{"compound": "O3SiSn", "space_group": "R-3, #148", "method": "r²SCAN+rVV10 shifted to the HSE06 gap", "real part of the refractive index at 589 nm with the electric field perpendicular to c": 2.17, "refractive index along the c axis at 589 nm": 2.07}
{"compound": "BaY2PdSe4 (barium yttrium palladium selenide)", "space_group": "Cmcm, #63", "method": "r²SCAN with spin–orbit coupling", "valence-band spin splitting Δv [meV]": 0.00, "VB spin-splitting coefficient α [eV Å]": 0.00, "CB spin splitting [meV]": 0.00, "CB spin-splitting coefficient α [eV Å]": 0.00}
{"compound": "Pt-Cu compound Pt2Cu5", "space_group": "C2/c, #15", "method": "DFT (r2SCAN)", "optical dielectric constant (real part, 633 nm)": -11, "ε″(633 nm)": 19}
{"compound": "NaTlReBr6 (sodium thallium rhenium bromide)", "space_group": "P-31c, #163", "method": "r²SCAN+rVV10", "magnetization M [μB/atom]": 0.0}